Computed values

AgAl3As2Se2 in P-4m2
functional: PBEsol, with HSE06's band energies
p-type weighted mobility μp(md*/m0)^(3/2): 45 cm2/V·s
basal-plane hole mobility (tetragonal, trigonal or hexagonal crystal): 63 cm2/V·s